Computed values

DFT (r2SCAN) predicts that O_i near the a-ZrO$_2$/a-Al$_2$O$_3$ interface (on the amorphous ZrO$_2$ side of interface 2 at 4.4 Å, 2 O + 1 Zr neighbours in the +2 state and 3 Zr in the -2 state) (remark: one site in one model; a metastable level in HSE06; the glass itself may hold the carrier; includes a wider rearrangement of the stack; the defect moves or rebonds away from this site; its depth differs with its charge; the same calculation in HSE06 missed its lab check) has a transition level above valence band of amorphous ZrO2 (-1/-2) of 0.97 eV.